reaction Ti(CH3CH(CH3)O)(CH3C(CH3)O)* → Ti(CH3CH(CH3)O)* + CH3C(CH3)O* on Si-terminated C49-TiSi2(021) (axes a < c < b) by rev-vdW-DF2 (remark: the surface itself rearranges) => Ti-O distance in the transition state (breaking bond) 2.58 Å, magnitude of the transition state's imaginary frequency (rigid slab) 37 cm-1, net Bader charge on the adsorbate in the transition state -0.16 e, zero-point correction to the forward barrier -0.03 eV
Langmuir–Hinshelwood step H* + Ti(CH3CH(CH3)O)(NH)* → CH3CH(CH3)OH* + Ti(NH)* on TiN(100) (N/Ti-terminated) by rev-vdW-DF2 (remark: the saddle is only one stage's, and another may be higher; DFT didn't follow the whole path) => Ti-O distance in the transition state (breaking bond) 3.39 Å, O-H distance in the transition state (forming bond) 0.98 Å, magnitude of the transition state's imaginary frequency (rigid slab) 94 cm-1, net Bader charge on the adsorbate in the transition state -0.08 e, zero-point correction to the forward barrier 0.11 eV